formula, space group, theory, density of states within about 0.4 eV of the Fermi level [states/eV per atom]
TaMo2CN2, P-6m2, optB86b-vdW, 0.313